Crystal & Symmetry & Case & Method & Remark & Result \\
\hline
hexagonal Ga3Ni2CoZr3 & P-62m & at the lattice parameters of Zr3CoNi2Al3 & hybrid DFT (HSE06) & - & density of states within about 0.2 eV of the Fermi level 0.483 states/eV per atom \\
rhombohedral NiF3 & R-3c & - & DFT (LDA) & - & largest spin moment on one atom 0.778 μB \\
trigonal BiSrAsO6 & P312 & (0001)-plane biaxial strain: +2.4%, cell clamped out of plane & DFT (PBEsol) & - & energy relative to the unstrained cell 15.31 meV/atom; mean in-plane stress, positive in tension 6.845 GPa \\
orthorhombic Au2Ag2CaSrSi4 & C222 & - & DFT (PBEsol) & - & lowest optical phonon at the zone centre (negative if imaginary) 66.33 cm⁻¹ \\
hexagonal In2ZnAu & P6_3/mmc & - & hybrid DFT (HSE06) & - & volume 22 Å³/atom \\
tetragonal VZrSb & I4/mmm & - & r2SCAN+SOC & - & volume 19 Å³/atom \\
monoclinic CdTl2Pd6Pt3 & C2/m & - & MACE-MPA-0 (machine-learned potential) & - & elastic Debye temperature 222.4 K \\
monoclinic Cu4Co & C2/m & - & hybrid DFT (HSE06) & doubtful & volume 12 Å³/atom \\
monoclinic AlAg2SrGe & C2 & - & DFT (PBEsol) & - & volume 21 Å³/atom \\
tetragonal RhTiZr2 & P4/mmm & - & DFT (r2SCAN) & - & density 7.353 g/cm³; mean distance to the nearest neighbour 2.872 Å; lattice constant a 3.293 Å; lattice constant c 6.941 Å; mean distance from the Rh site to its 12 nearest neighbours 2.990 Å \\
orthorhombic PdAu2SrGe & Imm2 & - & DFT (PBEsol) & - & lowest optical phonon at the zone centre (negative if imaginary) 60.03 cm⁻¹; electron-phonon coupling constant λ 0.398; electrons' mean free path at 300 K 7.616 nm \\
tetragonal PbSn2Si & I-42d & - & DFT (LDA) & - & density of states within about 0.4 eV of the Fermi level 0.134 states/eV per atom \\